Simulation summary

r2SCAN run on Hf3TiS4Se4 (space group P-3m1), neutral Se vacancy (next to 3 Hf), 36-atom cell, from the pure elements (remark: doubtful: it includes the strain energy of another functional's geometry) finished: formation energy = 3.81 eV